{"formula": "monoclinic MnAgO₂", "sg": "C2/m", "case": "(100) slab, 10.7 Å thick", "xc": "HSE06", "remark": "not the ground state", "largest local spin magnetic moment μ_spin [Bohr magnetons]": 3.516}